With PBEsol, we obtain for Y₄IrSe₃ (space group Cmmm, #65) a density of states within about 0.4 eV of the Fermi level of 0.585 states/eV per atom. Calculations on Ti3Ir4In (space group P4/mmm) with BLYP yield a density of states within about 0.4 eV of the Fermi level of 0.700 states/eV per atom. Calculations on C_{N} (site 4 of 4) in Ti₅Ta₃N₄ (space group P4mm, #99) (substitution level 1/16) with HSE06 (remark: doubtful: the cells may differ in a second way, such as a distortion that only some of them made, so their differences needn't come from the stated change) yield a density of states within about 0.4 eV of the Fermi level of 0.356 states/eV per atom. Calculations on Ge substituting for Ga (4-fold site) in SrFeGa4 (space group Pmma) (1 in 16) with PBEsol yield a density of states within about 0.4 eV of the Fermi level of 0.604 states/eV per atom, a spin polarisation near the Fermi level of -12.12 % and a largest spin moment on one atom of 0.558 μB. Calculations on Hf_{Ta} in TaAu₅ (space group Amm2, #38) (substitution level 1/6) with HISS yield a density of states within about 0.4 eV of the Fermi level of 0.376 states/eV per atom. Calculations on V₃Mo₂Sn (space group Cmmm, #65) with PBEsol yield a density of states within about 0.4 eV of the Fermi level of 0.914 states/eV per atom and an energy of mixing from Mo5Sn and V5Sn in the Cmmm structure of -102.4 meV/atom. Calculations on neutral V_{Hf} in Sc₄HfN₄ (space group R-3m, #166) (36-atom supercell) with HSE06 yield a density of states within about 0.4 eV of the Fermi level of 0.254 states/eV per atom. Calculations on Zr8CrFe2Pt (space group C222) with optPBE-vdW yield a density of states within about 0.4 eV of the Fermi level of 1.251 states/eV per atom and a spin polarisation near the Fermi level of -1.08 %. Calculations on Sb_{Si} (site 1 of 6) in PdNi₂Si₃ (space group P4mm, #99) (substitution level 1/24) with r²SCAN yield a density of states within about 0.4 eV of the Fermi level of 0.320 states/eV per atom. With OFR2, we obtain for a neutral V vacancy (next to 8 Ru and 6 V) in V5Ru6Si (space group Cmmm) (36-atom cell) a density of states within about 0.4 eV of the Fermi level of 0.918 states/eV per atom. Calculations on Li_{Cu} in copper germanide (space group P6₃/mmc, #194) (substitution level 1/18) with r²SCAN yield a density of states within about 0.4 eV of the Fermi level of 0.261 states/eV per atom. With MVS, we obtain for neutral V_{Ru} in ZrRuAu₂ (space group P4/mmm, #123) (32-atom supercell) (remark: doubtful) a density of states within about 0.4 eV of the Fermi level of 0.486 states/eV per atom. With HSE12s, we obtain for Pb substituting for Cr (4-fold site) in Cr23C6 (space group Fm-3m) (1 in 23) (remark: doubtful: the cell isn't fully relaxed) a density of states within about 0.4 eV of the Fermi level of 0.561 states/eV per atom. With PBEsol, we obtain for Hg_{Zn} (8-fold site) in Sc₅CoZn₄ (space group P4/mmm, #123) (substitution level 1/16) a density of states within about 0.4 eV of the Fermi level of 0.781 states/eV per atom and a spin polarisation near the Fermi level of 0.13 %. With HLE17, we obtain for neutral Mg_{Si} (4-fold site) in Ba₂MgAu₄Si₃ (space group P-4m2, #115) (40-atom supercell) a density of states within about 0.4 eV of the Fermi level of 0.443 states/eV per atom. With PBEsol, we obtain for RuAl₅ (space group I4/mcm, #140) a density of states within about 0.4 eV of the Fermi level of 0.453 states/eV per atom.